At the HSE06 level, CsBiGeS4 in P21 shows a calculated lowest direct bandgap of 2.73 eV.
At the PBE level, CdNi3O6 in R3 shows a heat of formation of -0.76 eV per atom.
According to PBE, LaGe2 in P-3m1 has an average volume per atom of 24.4 Å^3/atom.
According to HSE06, Bi4Al3I13 in Cm has a calculated energy gap of 1.84 eV.
At the r2SCAN level, Ca3Pd in Pnma shows a calculated energy gap of 0.00 eV.
At the r2SCAN level, divanadium carbide in P-3m1 shows a net magnetic moment μ of 0.00 μB/atom.
At the r2SCAN+U+rVV10 level, Fe2TiCl6 in C2/m shows an average volume per atom of 22.0 Å^3/atom.
According to r2SCAN, La2CuGaO6 in C2/m has a heat of formation of -2.58 eV per atom.
According to PBEsol against the same mixture, MgTi2Rh5Pd4 in Pmm2 (compare: mixture) has a PBEsol energy relative to the mixture of competing phases of 25 meV atom⁻¹.
At the r2SCAN level, 12R-Ba4ZrRu3O12 shows a crystallographic density Dx of 6.72 g/cm^3, an energy relative to competing phases of -7 meV atom⁻¹ and a cohesive energy (E_coh) of 5.78 eV per atom.
According to r2SCAN+U, La2MgMoO6 in P-1 has a heat of formation of -3.18 eV per atom.
According to r2SCAN+rVV10, TlAgCdSe2 in Pnma has a net magnetic moment μ of 0.00 μB/atom.
According to HSE06, PdSiBr8 in P-1 has a calculated lowest direct bandgap of 1.60 eV.
According to r2SCAN+U, Cr2O3(AsO4) in P1 (element: Li) has a mean potential for lithium intercalation of 4.14 V and a gravimetric capacity when filled with Li of 90 mAh/g.
According to r2SCANh, Cs2NbOCl4F in I4mm has a calculated energy gap of 3.58 eV.
At the r2SCAN+rVV10 level, platinum dibromide in C2/m shows a crystallographic density Dx of 7.27 g/cm^3, an energy relative to competing phases of 71 meV atom⁻¹ and a cohesive energy (E_coh) of 3.25 eV per atom. In the lab, PtBr2 (phase not stated) shows a density of 6.65 g/cm³ (298 K) and a cohesive energy of 2.96 eV per atom (heats of formation).
At the r2SCAN+D4 level, YCuTeS in P21/c shows a net magnetic moment μ of 0.00 μB/atom.
At the r2SCAN level, YCo2Ge2 in I4/mmm shows a calculated energy gap of 0.00 eV.
According to r2SCAN+D3, Mg(ClO4)2·4H2O in C2/m has a crystallographic density Dx of 2.14 g/cm^3 and an energy relative to competing phases of 43 meV atom⁻¹.
At the PBE level, Sc2Ti3C5 in C2/m shows a bulk modulus B of 205 GPa.
According to r2SCANh, CaCdB2O5 in P1 has a heat of formation of -2.57 eV per atom.
At the the Bethe-Salpeter equation (on r2SCAN's bands) level, LiMg4GaO6 in P3112 shows a lowest singlet exciton binding energy from the Bethe–Salpeter equation of 0.479 eV, an energy of the first bright exciton relative to the lowest singlet exciton of 0.000 meV, an E(first non-dark singlet) − E(S1) of 0.000 meV, a total oscillator strength of the lowest bright exciton of 0.95 per nm³ and an oscillator strength f of the lowest-energy bright exciton, maximized over light polarization of 2.9 per nm³.
At the r2SCAN level, TaBS4 in I41/a shows a net magnetic moment μ of 0.00 μB/atom.
At the r2SCAN level, ordered LiGa0.5Al0.5O2 in R3m shows a crystallographic density Dx of 4.26 g/cm^3, an energy relative to competing phases of 69 meV atom⁻¹ and a cohesive energy (E_coh) of 5.14 eV per atom.